{"formula": "trigonal Ni₂GaAlSi", "sg": "P3m1", "xc": "r2SCAN meta-GGA", "average volume per atom [Å³/atom]": 12.9}
{"formula": "orthorhombic Pt₅Al₃", "sg": "Cmmm", "xc": "r2SCAN meta-GGA", "average volume per atom [Å³/atom]": 14.6}
{"formula": "monoclinic Ba₃PtZrSe₃S₃", "sg": "Cc", "xc": "r2SCAN meta-GGA", "average volume per atom [Å³/atom]": 28.2}
{"formula": "tetragonal Mn₄AlSi₃N₈", "sg": "P4̄", "xc": "r2SCAN meta-GGA", "average volume per atom [Å³/atom]": 10.6}
{"formula": "trigonal Zr₈O₂N", "sg": "P3̄m1", "xc": "r2SCAN meta-GGA", "average volume per atom [Å³/atom]": 18.6}
{"formula": "tetragonal Ac₂NiO₄", "sg": "I4/mmm", "xc": "r2SCAN+U", "average volume per atom [Å³/atom]": 14.6}
{"formula": "SrB5C2N2H3", "sg": "Cmc21", "xc": "HSE06 hybrid DFT", "average volume per atom [Å³/atom]": 9.4}
{"formula": "rhombohedral Na₂SrHf₂N₄", "sg": "R3̄m", "xc": "r2SCAN meta-GGA", "average volume per atom [Å³/atom]": 15.9}